crystal & system & method & remark & theoretical mean energy of the Ti d level in the gap (above the valence band edge) [eV] & theoretical bottom of the Ti d level in the gap (above the valence band edge) [eV] & theoretical top of the Ti d level in the gap (above the valence band edge) [eV] & filling of the Ti d level in the gap [%] & share on Ti of the Ti d level in the gap [%] \\
\hline
rutile GeO2 (P42/mnm) with Ti on 2.08% of the Ge sites (7.5×10²⁰ cm⁻³) & periodic array of neutral dopants, at the undoped r2SCAN lattice, no spin-orbit coupling & TASK on r2SCAN geometries & not checked against measurements & 3.13 & 3.13 & 3.14 & 0.0 & 87 \\